ZnBeGe2N4 (space group I-4, no. 82), Cr replacing Ge (Cr_Ge) by derived from HSE06, and from the study of a defect (r2SCAN, against HSE06's band edges) -> separation of the Cr acceptor level EA from the nearer of EV and EC 0.60 eV